Computed values

tetragonal Pt2CuAl in P4/mmm, Ag substituting for Pt (Ag_Pt), 1 in 16 / DFT-LDA / lattice constant a: 3.924 Å / lattice constant c: 3.489 Å / mean distance from the doped site to its 12 nearest neighbours: 2.694 Å / change in volume per atom: 0.401 %
rhombohedral MgAg in R-3m, neutral Ag-on-Mg antisite defect (Ag_Mg), 32-atom cell / GGA-PBE / density of states within about 0.4 eV of the Fermi level: 0.320 states/eV per atom
hexagonal Rb2CO3 in P6_3/mcm / GGA-PBE / computed band gap: 3.63 eV
orthorhombic ordered W0.75Mo0.25Ge0.5Si1.5 in Imm2 / GGA-PBE / lattice constant a: 4.607 Å / lattice constant b: 4.609 Å / lattice constant c: 15.93 Å
rhombohedral ordered CrCl1.5Br1.5 in R3 / MS2 (remark: doubtful: it includes the strain energy of another functional's geometry) / formation energy: -1.20 eV per atom
Ni3Sn in P63/mmc / WC (remark: doubtful) / density of states within about 0.2 eV of the Fermi level: 0.586 states/eV per atom
MnFeNi4Pt2 in I4/mmm / PET-OMat-S (machine-learned potential) / shear modulus (Hill average): 94.77 GPa / Young's modulus (Hill average): 240.2 GPa / highest zone-centre vibration of the computed cell: 270.5 cm⁻¹ / energy of mixing from MnFeNi6 and MnFePt6 in the Fm-3m structure: -43.73 meV/atom / Poisson's ratio (Hill average): 0.267 / longitudinal speed of sound in a polycrystal: 4.946 km/s
(100) θ-Al2O3 surface in C2/m, 5.8 Å film / MACE-MPA-0 (machine-learned potential) / surface energy: 0.58 J/m²; vs experiment: Al2O3 (phase not stated): mean surface energy = 0.9 J/m²
(110) chalcopyrite MgSiAs2 surface, 6.3 Å film / r²SCAN / electron affinity: 4.73 eV
(110) orthorhombic HfPtS2Se2 surface in Imm2, 15.8 Å film / HSE06+D3(BJ)-ATM / computed band gap: 0.89 eV
VWN2 in Imm2, Nb substituting for V, 1 in 8 / r²SCAN / substitution energy: 0.52 eV
ordered AlSe0.5S0.5, neutral Al-on-Se antisite defect (Al_Se) in a sheet, 36-atom cell / GGA-PBEsol / computed widest gap near the Fermi level: 0.950 eV / computed gap between filled and empty levels: 0.000 eV
Mn3Ir in P63/mmc, (0001) surface, 8.0 Å film / WC (remark: doubtful) / density of states within about 0.2 eV of the Fermi level: 1.207 states/eV per atom
triclinic ordered Hf0.25Zr0.25Ti0.5N in P-1, vanadium substituting for Ti, 1 in 8 / r²SCAN / substitution energy: 1.60 eV
trigonal Cd6Se5Te in P3m1, neutral vacancy on the Se sublattice (V_Se) (site 2 of 5), 36-atom cell, from the pure elements / GGA-PBEsol / formation energy: 2.69 eV
rhombohedral K4ZnAsP in R3m / GGA-PBE / formation energy: -0.44 eV per atom